When one Hf atom replacing one Al atom 4.7 Å under the Al-terminated (001) face of theta-phase CuAl2 is calculated with RPBE on rescaled rev-vdW-DF2 geometries (remark: the same calculation in rev-vdW-DF2 missed its lab check on pure metals), the E_sub (Hf replacing Al, solid Hf and Al as references) is -0.31 eV.
We ran BEEF-vdW on rescaled rev-vdW-DF2 geometries on Ga-substituted CoAl(110) (one Al replaced in the terminating Al/Co plane) (remark: the same calculation in rev-vdW-DF2 missed its lab check on pure metals) and found that its formation energy of substitutional Ga at the Al site relative to GaH3(g) − 3/2 H2(g) and Al(s) is -1.21 eV and its impurity segregation energy, E(this site) − E(same site type 4.1 Å deep) is -0.55 eV.
When Hf in place of one Mo atom 1.2 Å below the Si-terminated hexagonal MoSi2(10-11) surface is calculated with BEEF-vdW on rescaled rev-vdW-DF2 geometries (remark: the same calculation in rev-vdW-DF2 missed its lab check on pure metals), the E_sub (Hf replacing Mo, solid Hf and Mo as references) is -0.10 eV and the impurity segregation energy, E(this site) − E(same site type 4.6 Å deep) is -0.41 eV.
When Al substituting for one Ru atom at a depth of 2.2 Å in Ru/Si-terminated RuSi(110) (CsCl structure) is calculated with BEEF-vdW on rescaled rev-vdW-DF2 geometries (remark: the same calculation in rev-vdW-DF2 missed its lab check on pure metals), the E_sub (Al replacing Ru, solid Al and Ru as references) is 1.63 eV and the impurity segregation energy, E(this site) − E(same site type 4.2 Å deep) is -0.72 eV.
We ran r²SCAN+rVV10 on rescaled rev-vdW-DF2 geometries on Ga in place of one Al atom 4.0 Å below the Al-terminated Al3Ta(110) surface (remark: the same calculation in rev-vdW-DF2 missed its lab check on pure metals) and found that its formation energy of substitutional Ga at the Al site relative to GaH3(g) − 3/2 H2(g) and Al(s) is -1.50 eV.
We ran r²SCAN+rVV10 on rescaled rev-vdW-DF2 geometries on the Si-terminated tetragonal WSi2(112) surface with one Si atom at 2.5 Å depth replaced by Al (remark: the same calculation in rev-vdW-DF2 missed its lab check on pure metals) and found that its E_sub (Al replacing Si, solid Al and Si as references) is 0.11 eV and its impurity segregation energy, E(this site) − E(same site type 4.4 Å deep) is 0.00 eV.
We ran RPBE on rescaled rev-vdW-DF2 geometries on B in place of one Ir atom 4.6 Å below the stepped Ir(211) surface (B relaxes off the site) (remark: the same calculation in rev-vdW-DF2 missed its lab check on pure metals) and found that its formation energy of substitutional B at the Ir site relative to BH3(g) − 3/2 H2(g) and Ir(s) is 0.67 eV.
When one oxygen atom incorporated on the ruthenium sublattice of RuAl at 2.1 Å below the Al/Ru-terminated (110) face (O relaxes off the site) is calculated with r²SCAN+rVV10 on rescaled rev-vdW-DF2 geometries (remark: the same calculation in rev-vdW-DF2 missed its lab check on pure metals; the slab may have a lower magnetic state), the reaction energy for substituting O for Ru, consuming H2O(g) and releasing H2(g) and Ru(s) is 1.83 eV and the impurity segregation energy, E(this site) − E(same site type 4.2 Å deep) is -0.81 eV.
When the Si-terminated PtSi(011) surface with one Si atom at 3.1 Å depth replaced by Mo (axes b < a < c, Mo relaxes off the site) is calculated with RPBE on rescaled rev-vdW-DF2 geometries (remark: the same calculation in rev-vdW-DF2 missed its lab check on pure metals; a host atom moved far off its site), the E_sub (Mo replacing Si, solid Mo and Si as references) is 2.27 eV and the impurity segregation energy, E(this site) − E(same site type 5.1 Å deep) is -0.77 eV.
We ran BEEF-vdW on rescaled rev-vdW-DF2 geometries on Sb in place of one Ir atom 4.4 Å below the Al/Ir-terminated IrAl(110) surface (remark: the same calculation in rev-vdW-DF2 missed its lab check on pure metals) and found that its formation energy of substitutional Sb at the Ir site relative to SbH3(g) − 3/2 H2(g) and Ir(s) is 3.40 eV.
We ran BEEF-vdW on rescaled rev-vdW-DF2 geometries on one antimony atom incorporated on the silicon sublattice of CoSi at 0.6 Å below the Co/Si-terminated (100) face (Sb relaxes off the site) (remark: the same calculation in rev-vdW-DF2 missed its lab check on pure metals; the clean slab may be magnetic) and found that its formation energy of substitutional Sb at the Si site relative to SbH3(g) − 3/2 H2(g) and Si(s) is -0.62 eV.
We ran r²SCAN+rVV10 on rescaled rev-vdW-DF2 geometries on a single B-for-Ti substitution in the uppermost atomic plane of Ti(0001) (remark: the same calculation in rev-vdW-DF2 missed its lab check on pure metals; magnetic, but relaxed without spin) and found that its formation energy of substitutional B at the Ti site relative to BH3(g) − 3/2 H2(g) and Ti(s) is -1.14 eV and its impurity segregation energy, E(this site) − E(same site type 4.5 Å deep) is -0.60 eV.
When As in place of one Ru atom 2.1 Å below the Ru(0001) surface is calculated with BEEF-vdW on rescaled rev-vdW-DF2 geometries (remark: the same calculation in rev-vdW-DF2 missed its lab check on pure metals), the formation energy of substitutional As at the Ru site relative to AsH3(g) − 3/2 H2(g) and Ru(s) is -0.04 eV and the impurity segregation energy, E(this site) − E(same site type 4.2 Å deep) is -0.11 eV.
We ran rev-vdW-DF2 on a single Sb-for-Al substitution in the uppermost atomic plane of Al(111) (remark: this method missed its lab check on pure metals) and found that its formation energy of substitutional Sb at the Al site relative to SbH3(g) − 3/2 H2(g) and Al(s) is -1.44 eV and its impurity segregation energy, E(this site) − E(same site type 4.7 Å deep) is -0.97 eV.
When In in place of one W atom 1.5 Å below the W(100) surface is calculated with r²SCAN+rVV10 on rescaled rev-vdW-DF2 geometries (remark: the same calculation in rev-vdW-DF2 missed its lab check on pure metals), the formation energy of substitutional In at the W site relative to InH3(g) − 3/2 H2(g) and W(s) is -0.71 eV and the impurity segregation energy, E(this site) − E(same site type 4.6 Å deep) is -0.85 eV.
We ran r²SCAN on Mo substituted at the Ni position in non-crystalline Ni60Nb40 (mean over sites) (remark: not checked against measurements; a learned potential made the glass; only 2 sites gave a value) and found that its substitution energy relative to bulk Mo and bulk Ni is 1.09 eV.
We ran RPBE on rescaled rev-vdW-DF2 geometries on substitutional Ir at the Co site 3.8 Å below the Si-terminated CoSi2(111) surface (remark: the same calculation in rev-vdW-DF2 missed its lab check on pure metals; the thin clean slab is slightly more stable with its upper planes slid) and found that its formation energy of substitutional Ir on the Co site, referenced to solid Ir and ferromagnetic solid Co is 0.00 eV.
We ran RPBE on rescaled rev-vdW-DF2 geometries on one tantalum atom incorporated on the rhodium sublattice of RhAl at 2.3 Å below the Al/Rh-terminated (110) face (remark: the same calculation in rev-vdW-DF2 missed its lab check on pure metals) and found that its E_sub (Ta replacing Rh, solid Ta and Rh as references) is 2.57 eV and its impurity segregation energy, E(this site) − E(same site type 4.3 Å deep) is -0.86 eV.
We ran RPBE on rescaled rev-vdW-DF2 geometries on the Si-terminated NiSi2(111) surface with one Si atom at 4.6 Å depth replaced by As (remark: the same calculation in rev-vdW-DF2 missed its lab check on pure metals) and found that its formation energy of substitutional As at the Si site relative to AsH3(g) − 3/2 H2(g) and Si(s) is 0.46 eV.
We ran RPBE on r²SCAN geometries on Ir substituted at the Ta position in non-crystalline Ta39Al14N47 (mean over sites) (remark: not checked against measurements; a learned potential made the glass) and found that its substitution energy relative to bulk Ir and bulk Ta is 2.08 eV.
When substitutional C on the Ti site 1.0 Å below the Si-terminated C49-TiSi2(021) surface (axes a < c < b, C relaxes off the site) is calculated with RPBE on rescaled rev-vdW-DF2 geometries (remark: the same calculation in rev-vdW-DF2 missed its lab check on pure metals; the real surface would probably be partly covered by its own adatoms; metastable, as a structure with a displaced host atom lies lower), the substitutional defect formation energy (μ_C from gaseous CH4 minus 2 H2, μ_Ti from bulk solid Ti) is 4.89 eV and the impurity segregation energy, E(this site) − E(same site type 4.5 Å deep) is -0.90 eV.
When one platinum atom incorporated on the nickel sublattice of NiAl at 0.2 Å below the Al/Ni-terminated (110) face is calculated with BEEF-vdW on rescaled rev-vdW-DF2 geometries (remark: the same calculation in rev-vdW-DF2 missed its lab check on pure metals), the formation energy of substitutional Pt on the Ni site, referenced to solid Pt and ferromagnetic solid Ni is -1.06 eV and the impurity segregation energy, E(this site) − E(same site type 4.2 Å deep) is -0.65 eV.
We ran r²SCAN+rVV10 on rescaled rev-vdW-DF2 geometries on O in place of one Sc atom 2.6 Å below the Al/Sc-terminated Al3Sc(111) surface (O relaxes off the site) (remark: the same calculation in rev-vdW-DF2 missed its lab check on pure metals; metastable, as the impurity lies lower away from the site) and found that its reaction energy for substituting O for Sc, consuming H2O(g) and releasing H2(g) and Sc(s) is 1.38 eV and its impurity segregation energy, E(this site) − E(same site type 4.9 Å deep) is -0.55 eV.
We ran RPBE on rescaled rev-vdW-DF2 geometries on the Si-terminated Mo3Si(110) surface with one Si atom at 3.2 Å depth replaced by I (remark: the same calculation in rev-vdW-DF2 missed its lab check on pure metals) and found that its I_Si defect formation energy with chemical potentials fixed by gas-phase HI minus ½ H2 for I and the elemental solid for Si is 5.36 eV.
When substitutional Ag at the Nb site 1.2 Å below the Si-terminated NbSi2(10-12) surface is calculated with RPBE on rescaled rev-vdW-DF2 geometries (remark: the same calculation in rev-vdW-DF2 missed its lab check on pure metals), the E_sub (Ag replacing Nb, solid Ag and Nb as references) is 1.96 eV and the impurity segregation energy, E(this site) − E(same site type 4.1 Å deep) is -1.60 eV.
We ran rev-vdW-DF2 on a single aluminum solute atom on a substitutional site 1.8 Å below the (100) surface of rhodium (remark: this method missed its lab check on pure metals) and found that its E_sub (Al replacing Rh, solid Al and Rh as references) is -1.92 eV and its impurity segregation energy, E(this site) − E(same site type 3.7 Å deep) is -0.27 eV.
We ran rev-vdW-DF2 on Ga in place of one Mo atom 4.4 Å below the Mo(110) surface (remark: this method missed its lab check on pure metals) and found that its formation energy of substitutional Ga at the Mo site relative to GaH3(g) − 3/2 H2(g) and Mo(s) is -1.57 eV.
When W in place of one Si atom 0.4 Å below the Sc-terminated ScSi(010) surface (axes c < a < b) is calculated with RPBE on rescaled rev-vdW-DF2 geometries (remark: the same calculation in rev-vdW-DF2 missed its lab check on pure metals), the E_sub (W replacing Si, solid W and Si as references) is 3.49 eV.
We ran BEEF-vdW on rescaled rev-vdW-DF2 geometries on one phosphorus atom incorporated on the titanium sublattice of Ti5Si3 at 1.1 Å below the Si/Ti-terminated (0001) face (P relaxes off the site) (remark: the same calculation in rev-vdW-DF2 missed its lab check on pure metals; not fully relaxed) and found that its formation energy of substitutional P at the Ti site relative to PH3(g) − 3/2 H2(g) and Ti(s) is 1.59 eV and its impurity segregation energy, E(this site) − E(same site type 3.8 Å deep) is -0.24 eV.
When substitutional S at the Ta site 4.2 Å below the Si-terminated TaSi2(10-12) surface (S relaxes off the site) is calculated with RPBE on rescaled rev-vdW-DF2 geometries (remark: the same calculation in rev-vdW-DF2 missed its lab check on pure metals), the reaction energy for substituting S for Ta, consuming H2S(g) and releasing H2(g) and Ta(s) is 4.44 eV.
When Ga-doped ferromagnetic Ni(111) (one Ni site substituted, 4.0 Å below the surface) is calculated with rev-vdW-DF2 (remark: this method missed its lab check on pure metals), the ΔE for host + GaH3(g) → host with Ga replacing one Ni + 3/2 H2(g) + Ni(s, ferromagnetic) is -2.46 eV.
We ran rev-vdW-DF2 on Ru in place of one Pt atom 4.6 Å below the Pt(111) surface (remark: this method missed its lab check on pure metals) and found that its E_sub (Ru replacing Pt, solid Ru and Pt as references) is 0.00 eV.